Simulation summary

Within r2SCAN, C₂MgN₂Pt (Immm, no. 71) is found to have a magnetization M of 0.00 μB/atom.
Within r2SCAN, B₄EuNb (Cmmm, no. 65) is found to have a formation energy per atom of -0.46 eV/atom.